{"compound": "H migration along the Σ5 (310)[001] symmetric tilt grain boundary in fcc Au", "method": "PBEsol", "remark": "the same calculation in r2SCAN missed its lab check", "excess energy of H on a substitutional site over the most favorable H configuration there [eV]": 0.02, "relative energy of interstitial H, referenced to the most stable H state there [eV]": 0.00}